Simulation summary

Formula; Case; Functional; Remark; Reaction energy ΔE for V_O (charge 0) + ½F2 → filled site (charge +1) with E_F at the conduction band minimum (negative if favourable) [eV]; Reaction energy ΔE for V_O (charge +2) + ½F2 → filled site (charge +1) with E_F at the conduction band minimum (negative if favourable) [eV]
F occupying the oxygen site in underdense a-InGaZnO4 (ρ = 4.75 g cm⁻³); at an O site originally bonded to Ga at 1.88 Å, Zn at 2.01 Å, In at 2.26 Å, In at 2.45 Å; HSE06 (relaxed in HSE06); "a learned potential made the glass; not checked against measurements; one site in one model"; -4.54; -4.72